DFT results

[r²SCAN] Li12SiCl16 [I-43m]: formation energy from the elements = -1.89 eV/atom
[r²SCAN] Ti2Ge2N [R-3m]: formation energy from the elements = -0.93 eV/atom
[r²SCAN] KMg3SbTe2 [P6_3/mmc]: formation energy from the elements = -0.93 eV/atom
[r2SCAN+rVV10] KBaHgSeSF [Pmmn]: formation energy from the elements = -1.89 eV/atom
[r²SCAN] MnAuHg [I4mm]: formation energy from the elements = -0.12 eV/atom
[r2SCAN+rVV10] La2In5Te2 [I4/mmm]: formation energy from the elements = -0.85 eV/atom
[r2SCAN+rVV10] SnO2 [Pnma]: formation energy from the elements = -1.84 eV/atom; vs experimental value: SnO2 (P42/mnm): formation enthalpy -579 kJ/mol (298 K)
[r²SCAN] RbBa2TaNb2O10 [Cmcm]: formation energy from the elements = -3.02 eV/atom
[r²SCAN] ZrZn3Al2 [P4/mmm]: formation energy from the elements = -0.31 eV/atom
[r²SCAN] LiAgZnGeO4 [Pc]: formation energy from the elements = -1.58 eV/atom
[HSEsol] Ag2MgGeSe4 [I-4]: formation energy from the elements = -0.56 eV/atom
[HSE06] Sc3InO6 [R-3]: formation energy from the elements = -3.15 eV/atom
[r²SCAN] La6AgSb5 [Cmcm]: formation energy from the elements = -1.30 eV/atom
[PBEsol] K2BeSnSe4 [I-42m]: formation energy from the elements = -0.82 eV/atom
[r²SCAN] Na2Ti6O11 [C2/m]: formation energy from the elements = -3.00 eV/atom
[r2SCAN+rVV10] Ba2FeO3I [P4/nmm]: formation energy from the elements = -2.41 eV/atom
[HSE06] Mg6V2O9 [P-31m]: formation energy from the elements = -2.76 eV/atom
[r²SCAN] LuHf2IrGeAs [Pmmn]: formation energy from the elements = -1.13 eV/atom
[r²SCAN] RbZn3GaS5 [C2/c]: formation energy from the elements = -1.09 eV/atom
[r²SCAN] HgPtO2 [P2_1/c]: formation energy from the elements = -0.47 eV/atom
[r2SCAN+U+rVV10] Cu(NO3)2 [Pmc21]: formation energy from the elements = -0.44 eV/atom; vs experimental value: Cu(NO3)2 (phase not stated): formation enthalpy -303 kJ/mol, or -0.349 eV/atom (298 K)
[r²SCAN] Zr2Ge2PS [P4/nmm]: formation energy from the elements = -1.09 eV/atom
[r²SCAN] SrCuMgGaSe4 [I-4]: formation energy from the elements = -1.16 eV/atom
[r²SCAN] ordered Ta0.5Nb0.5C [P6_3/mmc], no spin: formation energy from the elements = -0.62 eV/atom